V at the Σ3 symmetric tilt boundary with (112) boundary plane and [1-10] tilt axis in fcc Cu, substituting on the most compressed Cu site, one solute atom per 0.63 nm² by DFT (r2SCAN) (remark: this method missed its lab check) -> segregation energy from a substitutional site in bulk Cu (negative if bound) 0.27 eV